DFT results

Task: estimate the r²SCAN result for triclinic NiPt2Cu4 [P1].
Answer: unscreened plasma frequency 3.14 eV, root mean square (RMS) electron velocity on the Fermi surface 2.83 ×10⁵ m/s, λ × ρ_0 18.1 ×10⁻¹⁶ Ω m², ω_p,min 2.87 eV, maximum plasma energy ħω_p 3.39 eV and ρ × λ (best axis) 15.0 ×10⁻¹⁶ Ω m²

Q: What does r²SCAN give for tetragonal Ti5NbRu4 [P4/mmm]?
A: The unscreened plasma frequency is 4.08 eV, the root mean square (RMS) electron velocity on the Fermi surface is 4.36 ×10⁵ m/s, the λ × ρ_0 is 14.0 ×10⁻¹⁶ Ω m², the ω_p,min is 3.06 eV, the maximum plasma energy ħω_p is 4.50 eV and the ρ × λ (best axis) is 11.4 ×10⁻¹⁶ Ω m².

Q: What does r²SCAN give for tetragonal Ti5TaAl4 [P4/mmm]?
A: The unscreened plasma frequency is 2.84 eV, the root mean square (RMS) electron velocity on the Fermi surface is 2.94 ×10⁵ m/s, the λ × ρ_0 is 20.1 ×10⁻¹⁶ Ω m², the ω_p,min is 0.86 eV, the maximum plasma energy ħω_p is 3.42 eV and the ρ × λ (best axis) is 14.1 ×10⁻¹⁶ Ω m².

Task: estimate the r²SCAN result for orthorhombic YScPd2Al4 [Amm2].
Answer: unscreened plasma frequency 3.76 eV, root mean square (RMS) electron velocity on the Fermi surface 4.71 ×10⁵ m/s, λ × ρ_0 18.0 ×10⁻¹⁶ Ω m², ω_p,min 2.82 eV, maximum plasma energy ħω_p 4.54 eV and ρ × λ (best axis) 12.9 ×10⁻¹⁶ Ω m²

Q: What does r²SCAN give for BaMgPt [Pnma]?
A: The unscreened plasma frequency is 3.18 eV, the root mean square (RMS) electron velocity on the Fermi surface is 5.69 ×10⁵ m/s, the λ × ρ_0 is 29.2 ×10⁻¹⁶ Ω m², the ω_p,min is 2.93 eV, the maximum plasma energy ħω_p is 3.59 eV and the ρ × λ (best axis) is 23.4 ×10⁻¹⁶ Ω m².

Q: What does r²SCAN give for monoclinic Y4Co2In5 [P2/m]?
A: The unscreened plasma frequency is 3.44 eV, the root mean square (RMS) electron velocity on the Fermi surface is 4.51 ×10⁵ m/s, the λ × ρ_0 is 21.2 ×10⁻¹⁶ Ω m², the ω_p,min is 2.59 eV, the maximum plasma energy ħω_p is 4.65 eV and the ρ × λ (best axis) is 12.2 ×10⁻¹⁶ Ω m².

Q: What does r²SCAN give for orthorhombic TbMgNi [Cmcm]?
A: The unscreened plasma frequency is 4.31 eV, the root mean square (RMS) electron velocity on the Fermi surface is 4.86 ×10⁵ m/s, the λ × ρ_0 is 13.5 ×10⁻¹⁶ Ω m², the ω_p,min is 3.84 eV, the maximum plasma energy ħω_p is 4.73 eV and the ρ × λ (best axis) is 11.6 ×10⁻¹⁶ Ω m².

Task: estimate the r2SCAN+rVV10 result for K3Pu2ZrSe6 [C2/m].
Answer: unscreened plasma frequency 0.60 eV, root mean square (RMS) electron velocity on the Fermi surface 1.00 ×10⁵ m/s, λ × ρ_0 160 ×10⁻¹⁶ Ω m², ω_p,min 0.33 eV, maximum plasma energy ħω_p 0.74 eV and ρ × λ (best axis) 96.9 ×10⁻¹⁶ Ω m²

Q: What does r2SCAN+U give for CuRhO3 [Cmmm]?
A: The unscreened plasma frequency is 1.65 eV, the root mean square (RMS) electron velocity on the Fermi surface is 1.43 ×10⁵ m/s, the λ × ρ_0 is 28.5 ×10⁻¹⁶ Ω m², the ω_p,min is 1.16 eV, the maximum plasma energy ħω_p is 2.05 eV and the ρ × λ (best axis) is 19.5 ×10⁻¹⁶ Ω m².

Task: estimate the r²SCAN result for monoclinic Ag5InSn [C2/c].
Answer: unscreened plasma frequency 5.85 eV, root mean square (RMS) electron velocity on the Fermi surface 9.93 ×10⁵ m/s, λ × ρ_0 15.1 ×10⁻¹⁶ Ω m², ω_p,min 5.17 eV, maximum plasma energy ħω_p 6.35 eV and ρ × λ (best axis) 13.6 ×10⁻¹⁶ Ω m²

Task: estimate the r2SCAN+rVV10 result for rhombohedral AuSnSe2 [R-3m].
Answer: unscreened plasma frequency 3.28 eV, root mean square (RMS) electron velocity on the Fermi surface 5.13 ×10⁵ m/s, λ × ρ_0 24.2 ×10⁻¹⁶ Ω m², ω_p,min 2.85 eV, maximum plasma energy ħω_p 4.01 eV and ρ × λ (best axis) 16.1 ×10⁻¹⁶ Ω m²

Q: What does r²SCAN give for orthorhombic Zr4TiGa3 [Pmm2]?
A: The unscreened plasma frequency is 2.97 eV, the root mean square (RMS) electron velocity on the Fermi surface is 2.85 ×10⁵ m/s, the λ × ρ_0 is 16.9 ×10⁻¹⁶ Ω m², the ω_p,min is 1.73 eV, the maximum plasma energy ħω_p is 3.66 eV and the ρ × λ (best axis) is 11.6 ×10⁻¹⁶ Ω m².

Task: estimate the r²SCAN result for tetragonal Sc2MgAu2Zn2Al [P-4m2].
Answer: unscreened plasma frequency 4.82 eV, root mean square (RMS) electron velocity on the Fermi surface 7.56 ×10⁵ m/s, λ × ρ_0 17.2 ×10⁻¹⁶ Ω m², ω_p,min 4.45 eV, maximum plasma energy ħω_p 5.00 eV and ρ × λ (best axis) 16.0 ×10⁻¹⁶ Ω m²

Q: What does r²SCAN give for tetragonal Hf2NbMn [P4/mmm]?
A: The unscreened plasma frequency is 4.35 eV, the root mean square (RMS) electron velocity on the Fermi surface is 3.52 ×10⁵ m/s, the λ × ρ_0 is 9.64 ×10⁻¹⁶ Ω m², the ω_p,min is 2.43 eV, the maximum plasma energy ħω_p is 5.04 eV and the ρ × λ (best axis) is 7.30 ×10⁻¹⁶ Ω m².

Q: What does r²SCAN give for tetragonal Mg4ZnGa3 [P4/mmm]?
A: The unscreened plasma frequency is 8.69 eV, the root mean square (RMS) electron velocity on the Fermi surface is 13.9 ×10⁵ m/s, the λ × ρ_0 is 9.53 ×10⁻¹⁶ Ω m², the ω_p,min is 8.56 eV, the maximum plasma energy ħω_p is 8.92 eV and the ρ × λ (best axis) is 9.28 ×10⁻¹⁶ Ω m².

Task: estimate the r2SCAN+U result for trigonal K3Ag2CrF9 [P-3m1].
Answer: unscreened plasma frequency 0.61 eV, root mean square (RMS) electron velocity on the Fermi surface 1.08 ×10⁵ m/s, λ × ρ_0 168 ×10⁻¹⁶ Ω m², ω_p,min 0.41 eV, maximum plasma energy ħω_p 0.68 eV and ρ × λ (best axis) 141 ×10⁻¹⁶ Ω m²